Calculated properties

compound  space group  system  method  remark  result
In3AlAs3Bi  No. 38  Se-for-Bi substitution, sublattice concentration 1/4  revPBE+D3(BJ)  doubtful: it includes the strain energy of another functional's geometry  energy of substitution -1.5 eV
PtSn4  Ccce  (001) surface, 9.6 Å film  PET-OMAD-S (machine-learned potential)  -  surface energy 0.8 J m-2
MoSTe  No. 160  two-dimensional structure, 1 ML  PBE+D3(BJ)  -  E_f -0.5 eV atom⁻¹
Ca2GaSb(010) surface  No. 38  slab thickness = 4.6 Å  PBEsol  -  work function φ 3.2 eV
TiSnS4  No. 74  -  PET-OMat-S+D3(BJ) (machine-learned potential)  -  VRH shear modulus G 28.41 GPa; E_VRH 70.69 GPa; ν (Hill average) 0.244; polycrystalline P-wave velocity 4.651 km s⁻¹; aggregate shear-wave velocity VS 2.706 km s⁻¹; Debye temperature ΘD from the average sound velocity 323.8 K
ScGeSbTe4  No. 160  Hg-for-Sb substitution, sublattice concentration 1/4  r²SCAN+rVV10  -  density of states within about 0.4 eV of the Fermi energy 0.132 states/eV per atom
TaWS4  -  two-dimensional structure  PBEsol  -  density of states within about 0.4 eV of the Fermi energy 0.448 states/eV per atom
calcite-type AlBO3  -  Si-for-Al substitution, sublattice concentration 1/8  r²SCANh  -  computed widest DOS gap near the Fermi level EF 4.865 eV; computed highest occupied to lowest unoccupied eigenvalue gap 1.613 eV; total spin moment ms of the cell 1 μ_B; maximum site-projected spin moment 0.302 μ_B
ZrSe3  No. 11  two-dimensional structure, 2-layer-thick film  LDA  doubtful  density of states within about 0.2 eV of the Fermi energy 0.106 states/eV per atom
NbW2MoSe8  No. 25  S-for-Se substitution (next to 2 Mo and 1 W), sublattice concentration 1/16  GFN1-xTB (tight binding)  -  density of states within about 0.4 eV of the Fermi energy 0.302 states/eV per atom
NbSiC2  No. 186  neutral O interstitial, 32-atom supercell, referenced to the pure elements  BLYP  doubtful: it includes the strain energy of another functional's geometry  ΔEf -1.2 eV
CoPtNi2Si4  No. 11  -  LDA  -  density of states within about 0.4 eV of the Fermi energy 0.291 states/eV per atom
ordered Cd0.5Zn0.5Te  No. 156  -  GLLB-SC  -  computed direct band gap 1.314 eV
Au3AgIn  No. 156  neutral Au vacancy (next to 3 Ag, 6 Au and 2 In), cell size N_atoms = 30  PBE  -  density of states within about 0.4 eV of the Fermi energy 0.282 states/eV per atom
HfZrN(100) surface  No. 65  slab thickness = 15.0 Å  SevenNet-0 (machine-learned potential)  -  surface energy 1.6 J m-2
LiAgCl2(110) surface  No. 123  slab thickness = 10.7 Å  RPBE  doubtful: it includes the strain energy of another functional's geometry  surface energy -0.1 J m-2
TiIrSi2  No. 31  -  PET-OMat-S (machine-learned potential)  -  bulk modulus K 175 GPa
Ti5VC6  C2/m  (010) surface, 9.0 Å film  PBEsol  -  mean distance to the closest neighbouring atom 2.042 Å; film thickness measured between the outermost atomic centers 7.428 Å; minimum interatomic distance 1.995 Å
FeCoNi  -  (001)-cut slab, ~12 Å thick, indexed on the ordered crystal's axes, outermost Fe replaced by Mo  PBE  -  mean distance to the closest neighbouring atom 2.448 Å; thickness d from the bottommost to the topmost atom 10.35 Å; distance from a substituted site to the nearest host atom in the film 2.454 Å
Nb5Se2S2(001) surface  No. 12  slab thickness = 13.8 Å  WC  -  work function φ 3.4 eV
InAl3As3Sb  No. 8  -  HSE06  -  computed VBM–CBM gap 1.5 eV
Cd3Zn3Se3TeS2  No. 8  -  Stillinger-Weber (force field)  -  average volume per atom 25 Å^3/atom
BiSb3Te4Se2  -  two-dimensional structure  PBE  -  length of lattice vector a 4.257 Å; cell length b 7.382 Å; thickness d from the bottommost to the topmost atom 7.353 Å
ZrWC  P3m1  neutral Zr-on-W antisite, 27-atom cell, from the pure elements  PBE  -  ΔEf -0.6 eV